First-principles data

Q: What does RPBE ΔSCF on r2SCAN+rVV10 geometries give for a Cl atom (bonded to Nb, and to 2 Rh of the surface; one of 2 alike) of intact adsorbed NbCl5 on clean Rh(111) surface (coverage 1.01 per nm²) (remark: not checked against measurements; at best metastable, as a reacted form is lower)?
A: The Cl 2p3/2 binding energy shift relative to Cl bonded to Nb in gas-phase NbCl5 (2.32 Å from its heavy neighbor), with the adsorbate-free surface's work function added is -1.71 eV.

Q: What does ωB97M-V//ωB97X-D3(BJ) give for dissociative electron capture by gaseous RuCl2Br to give RuCl2⁻ and atomic bromine (remark: not checked against measurements)?
A: The 0 K thermochemical threshold energy is -1.00 eV.